{"compound": "Hf2PdSi2", "space_group": "C2/m", "system": "(100) surface, 13.4 Å film", "method": "rev-vdW-DF2", "calculated energy gap [eV]": 0.00}